With r2SCAN+U+rVV10 and HSE06, we obtain for FeCl3 (space group P312) a stiffness coefficient c11 of 59.2 GPa, a stiffness coefficient c12 of 18.7 GPa, a stiffness coefficient c13 of 3.9 GPa, a stiffness coefficient c33 of 26.2 GPa, a stiffness coefficient c44 of 4.7 GPa and a stiffness coefficient c15 of 0.7 GPa.

With r2SCAN and HSE06, we obtain for Sm3MnGaS7 (space group P63) a stiffness coefficient c11 of 113 GPa, a stiffness coefficient c12 of 35.5 GPa, a stiffness coefficient c13 of 47.4 GPa, a stiffness coefficient c33 of 84.5 GPa and a stiffness coefficient c44 of 41.1 GPa.

With r2SCAN, we obtain for LiGaSiO4 (space group Pna21) a stiffness coefficient c11 of 120 GPa, a stiffness coefficient c12 of 52.8 GPa, a stiffness coefficient c13 of 31.5 GPa, a stiffness coefficient c22 of 91.3 GPa, a stiffness coefficient c23 of 28.8 GPa and a stiffness coefficient c33 of 124 GPa.

With r2SCAN+rVV10 and r2SCAN, we obtain for Sr(OH)2·H2O (space group Pmc21) a stiffness coefficient c44 of 15.4 GPa, a stiffness coefficient c55 of 27.1 GPa and a stiffness coefficient c66 of 30.0 GPa.

Calculations on Cd3Te2S (space group P3m1) with r2SCAN+rVV10 and r2SCAN yield a stiffness coefficient c11 of 69.8 GPa, a stiffness coefficient c12 of 36.4 GPa, a stiffness coefficient c13 of 33.6 GPa, a stiffness coefficient c33 of 77.0 GPa, a stiffness coefficient c44 of 11.6 GPa and a stiffness coefficient c14 of -5.9 GPa.

With r2SCAN, we obtain for LiNbO3-type ZnSnO3 (space group R3c) a stiffness coefficient c11 of 335 GPa, a stiffness coefficient c12 of 157 GPa, a stiffness coefficient c13 of 129 GPa, a stiffness coefficient c33 of 272 GPa, a stiffness coefficient c44 of 78.7 GPa and a stiffness coefficient c14 of 0.9 GPa.

Calculations on BaSrMgAsP (space group Cmc21) with r2SCAN+rVV10 and r2SCAN yield a stiffness coefficient c44 of 23.9 GPa, a stiffness coefficient c55 of 35.5 GPa and a stiffness coefficient c66 of 37.8 GPa.

With r2SCAN, we obtain for BaAg2F8 (space group I-4) a stiffness coefficient c11 of 38.8 GPa, a stiffness coefficient c12 of 26.8 GPa, a stiffness coefficient c13 of 21.0 GPa, a stiffness coefficient c33 of 35.0 GPa, a stiffness coefficient c44 of 9.2 GPa and a stiffness coefficient c66 of 11.9 GPa.

With r2SCAN+U and HSE06, we obtain for Zn2VO(PO4)2 (space group I4cm) a stiffness coefficient c11 of 140 GPa, a stiffness coefficient c12 of 76.5 GPa, a stiffness coefficient c13 of 46.5 GPa, a stiffness coefficient c33 of 110 GPa, a stiffness coefficient c44 of 11.8 GPa and a stiffness coefficient c66 of 68.3 GPa.

With r2SCAN, we obtain for SrBe3O4 (space group P-62c) a stiffness coefficient c11 of 312 GPa, a stiffness coefficient c12 of 101 GPa, a stiffness coefficient c13 of 50.8 GPa, a stiffness coefficient c33 of 308 GPa and a stiffness coefficient c44 of 53.7 GPa.

With r2SCAN, we obtain for Zr2Ni2GaSb (space group I-42d) a stiffness coefficient c11 of 257 GPa, a stiffness coefficient c12 of 77.5 GPa, a stiffness coefficient c13 of 76.4 GPa, a stiffness coefficient c33 of 252 GPa, a stiffness coefficient c44 of 76.5 GPa and a stiffness coefficient c66 of 77.2 GPa.

Calculations on AsSeS (space group P21) with r2SCAN+rVV10 and r2SCAN yield a stiffness coefficient c11 of 23.9 GPa, a stiffness coefficient c12 of 8.3 GPa, a stiffness coefficient c13 of 9.4 GPa, a stiffness coefficient c22 of 19.4 GPa, a stiffness coefficient c23 of 8.7 GPa and a stiffness coefficient c33 of 21.4 GPa.

With r2SCAN, we obtain for ScGaMoO6 (space group P42nm) a stiffness coefficient c11 of 258 GPa, a stiffness coefficient c12 of 176 GPa, a stiffness coefficient c13 of 138 GPa, a stiffness coefficient c33 of 434 GPa, a stiffness coefficient c44 of 74.1 GPa and a stiffness coefficient c66 of 182 GPa.

With r2SCAN, we obtain for Zn3Se2S (space group Cc) a stiffness coefficient c44 of 27.8 GPa, a stiffness coefficient c55 of 27.7 GPa, a stiffness coefficient c66 of 35.9 GPa, a stiffness coefficient c15 of 11.6 GPa, a stiffness coefficient c25 of -11.5 GPa and a stiffness coefficient c35 of -0.1 GPa.

Calculations on ScP3O9 (space group Cc) with r2SCAN yield a stiffness coefficient c46 of 4.5 GPa.

Calculations on C4H6FN3Zn (space group I-42d) with r2SCAN+rVV10 and r2SCAN yield a stiffness coefficient c11 of 83.2 GPa, a stiffness coefficient c12 of 15.5 GPa, a stiffness coefficient c13 of 28.1 GPa, a stiffness coefficient c33 of 50.2 GPa, a stiffness coefficient c44 of 11.4 GPa and a stiffness coefficient c66 of 2.4 GPa.